DFT results

| formula | space group | functional | remark | result |
|---|---|---|---|---|
| Rb6OTe2 | P-3m1, No. 164 | DFT (r2SCAN) | doubtful | hole mass (harmonic mean over directions) 5.288 m_e |
| ordered MgSe0.2Te0.8 | I-4m2, No. 119 | DFT (PBEsol) | - | hole mass (harmonic mean over directions) 0.457 m_e; shear modulus (Hill average) 12.11 GPa; Young's modulus (Hill average) 32.86 GPa; elastic constant C11 58.60 GPa; elastic constant C12 23.79 GPa |
| CsKSe | P4/nmm | DFT-LDA | - | hole mass (harmonic mean over directions) 1.572 m_e |
| Sr4N2HCl | R-3m, No. 166 | DFT (PBEsol) | doubtful | hole mass (harmonic mean over directions) 2.873 m_e |
| Bi4Al3GaO12 | P-1, No. 2 | DFT (PBEsol) | - | hole mass (harmonic mean over directions) 1.729 m_e; shear modulus (Hill average) 92.70 GPa; Young's modulus (Hill average) 237.6 GPa; Poisson's ratio (Hill average) 0.282; longitudinal speed of sound in a polycrystal 5.862 km/s |
| LiTa3O8 | Cm, No. 8 | r2SCAN+D3(BJ)-ATM | doubtful | hole mass (harmonic mean over directions) 3.937 m_e |
| Ba3InN3 | P6_3/m, No. 176 | DFT (PBEsol) | doubtful: the gap is so narrow that the bands may be inverted | hole mass (harmonic mean over directions) 0.959 m_e |
| NaLiBaSnO4 | I-4 | r2SCAN+D3(BJ) | - | hole mass (harmonic mean over directions) 2.032 m_e; highest zone-centre vibration of the computed cell 645.4 cm⁻¹; energy of mixing from Li2BaSnO4 and Na2BaSnO4 in the I-42m structure -13.81 meV/atom |